First-principles data

Cl replacing O in monoclinic ZrO2 [No. 14] (charge +2, spin 1/2, on the O site with 3 Zr at a mean 2.09 Å, about C1 symmetry, nucleus: Cl with 2 O at 2.40 to 2.60 Å and 4 Zr at 2.45 to 2.95 Å, part of the defect, 2.4 Å from the atom with the most spin) was studied in HSE06 (remark: this charge is never the stable one; the isotropic part lacks core polarization; in a test radical the isotropic part was over 25% off the all-electron value), where its ³⁵Cl isotropic hyperfine coupling constant equals 48.8 MHz and its b(³⁵Cl) (with A∥ = a + 2b) equals 32.5 MHz.
Within DD-PBE0 on HSE06 geometries, a substitutional Cl impurity in diamond cubic Si (charge +2, spin 1/2, about C2v symmetry, nucleus: Cl with 2 Si at 2.39 to 2.47 Å, part of the defect, 2.97 Å from the atom with the most spin) (remark: the isotropic part lacks core polarization) is found to have a ³⁵Cl isotropic hyperfine coupling constant of 244 MHz and a b(³⁵Cl) (with A∥ = a + 2b) of -0.74 MHz.
Cl replacing O adjacent to an O vacancy in alpha-Al2O3 [No. 167] (charge 0, spin 1/2, about C1 symmetry, nucleus: Cl with 4 Al at 2.17 to 2.33 Å, part of the defect, 2.27 Å from the atom with the most spin) was studied in HSE06 (remark: the isotropic part lacks core polarization; in a test radical the isotropic part was over 25% off the all-electron value), where its ³⁵Cl isotropic hyperfine coupling constant equals 16.1 MHz and its b(³⁵Cl) (with A∥ = a + 2b) equals 0.96 MHz.
Within PBEsol on HSE06 geometries, Cl on C's site in C [Fd-3m] (charge +1, spin 1, about C2v symmetry, nucleus: Cl with 4 C at 1.69 to 2.03 Å, part of the defect, 2.03 Å from the atom with the most spin) (remark: the isotropic part lacks core polarization; in a test radical the isotropic part was over 25% off the all-electron value) is found to have a ³⁵Cl isotropic hyperfine coupling constant of 265 MHz and a b(³⁵Cl) (with A∥ = a + 2b) of -9.20 MHz.